First-principles data

Calculations on Pb3CdTe4 (Imma) with PBEsol yield a relative energy vs. P4/mmm ordering of -6.226 meV atom⁻¹.

With r2SCAN, we obtain for orthorhombic BiInAg (Imm2, No. 44) (uniaxial strain ∥ [010]: -1%) a density of electronic states g(E) within roughly 0.2 eV on either side of the Fermi level of 0.421 states/eV per atom, an average band velocity magnitude at E_F of 9.696 10⁵ m/s and a σ_uniaxial (tensile > 0) of -0.240 GPa.